First-principles data

According to r2SCAN+rVV10, 193Ir Mössbauer spectroscopy of monoclinic Ba4IrAuBr2 (P2/m, #10) has an Ir isomer shift δ (vs. Ir metal) of 3.02 mm/s.
At the r2SCAN+rVV10 level, 193Ir Mössbauer spectroscopy of monoclinic IrWSe4 (Cm, #8) shows an Ir isomer shift δ (vs. Ir metal) of -0.61 mm/s.
At the DFT (r2SCAN) level, 193Ir Mössbauer spectroscopy of tetragonal SrTiTaIr2 (I-4m2, #119) shows an Ir isomer shift δ (vs. Ir metal) of 2.83 mm/s.
At the DFT (r2SCAN) level, 193Ir Mössbauer spectroscopy of tetragonal IrCuGa4 (I41/amd, #141) shows an Ir isomer shift δ (vs. Ir metal) of 0.69 mm/s.